Calculated properties

| formula | case | theory | remark | thermochemical reaction threshold ΔE(0 K) [eV] |
|---|---|---|---|---|
| Br-atom loss on electron ionization of gaseous SnHBr2 (products: SnHBr⁺ + Br + 2 e⁻) | - | B2GP-PLYP-D3(BJ)//ωB97X-D3(BJ) | not checked against measurements | 10.82 |
| Cl-atom loss on electron ionization of gaseous ZrCl2Br2 (products: ZrClBr2⁺ + Cl + 2 e⁻) | - | B2GP-PLYP-D3(BJ)//ωB97X-D3(BJ) | not checked against measurements | 12.61 |
| gas-phase ion-pair formation e⁻ + Mg(OH)(OMe) → Mg(OH)⁺ + OCH3⁻ + e⁻ | - | r²SCAN-D4//ωB97X-D3(BJ) | not checked against measurements | 9.86 |
| the gas-phase dissociative electron attachment e⁻ + ZnEt(SH) → Zn(SH)⁻ + C2H5 | - | r²SCAN-D4//ωB97X-D3(BJ) | not checked against measurements | 1.00 |
| the gas-phase ion-pair formation e⁻ + CrOF3 → CrOF2⁺ + F⁻ + e⁻ | - | PBE0-D3(BJ)//ωB97X-D3(BJ) | not checked against measurements; the double hybrid and the other functionals disagree | 11.49 |
| gas-phase dissociative electron attachment e⁻ + TeH(tBu) → TeH⁻ + tBu | - | r²SCAN-D4//ωB97X-D3(BJ) | not checked against measurements | -0.25 |
| the gas-phase dissociative electron attachment e⁻ + AsH2(CF3) → AsH(CF3)⁻ + H | - | B2GP-PLYP-D3(BJ)//ωB97X-D3(BJ) | not checked against measurements | 1.17 |
| gas-phase dissociative electron attachment e⁻ + IrCp(C2H4)2 → Ir(C2H4)2 + Cp⁻ | - | r²SCAN-D4//ωB97X-D3(BJ) | not checked against measurements | 1.89 |
| dissociative (e,2e) reaction of gas-phase WOS2 leading to neutral WOS and the S⁺ ion | - | CCSD(T)//ωB97X-D3(BJ) | not checked against measurements; some of this molecule's thresholds have a large triples correction; a ground state's spin is unsure | 14.93 |
| gas-phase dissociative ionization e⁻ + RuEt(CO)2 → Ru(CO)2 + C2H5⁺ + 2 e⁻ | - | r²SCAN-D4//ωB97X-D3(BJ) | not checked against measurements | 10.74 |
| gas-phase DEA pathway from SiH3(OAc) to the fragment anion OAc⁻ and its neutral counterpart SiH3 | - | CCSD(T)//ωB97X-D3(BJ) | not checked against measurements | 1.67 |
| gas-phase dissociative electron attachment e⁻ + GaCl2(Me-amd) → GaCl(Me-amd)⁻ + Cl | Me-amd: N,N'-dimethylacetamidinato | r²SCAN-D4//ωB97X-D3(BJ) | not checked against measurements | 2.73 |
| the gas-phase dissociative ionization e⁻ + IrBr(CO) → IrBr + CO⁺ + 2 e⁻ | - | CCSD(T)//ωB97X-D3(BJ) | not checked against measurements | 16.47 |
| the gas-phase dissociative ionization e⁻ + BCl2I → BCl2 + I⁺ + 2 e⁻ | - | PBE0-D3(BJ)//ωB97X-D3(BJ) | not checked against measurements | 13.77 |
| gas-phase dissociative ionization e⁻ + nPrOH → C2H5 + CH2OH⁺ + 2 e⁻ | parent molecule: 1-propanol | ωB97M-V//ωB97X-D3(BJ) | - | 11.08 |
| gas-phase ion-pair formation e⁻ + RhCp(N2) → Rh(N2)⁺ + Cp⁻ + e⁻ | - | r²SCAN-D4//ωB97X-D3(BJ) | not checked against measurements; a ground state's spin is unsure | 9.18 |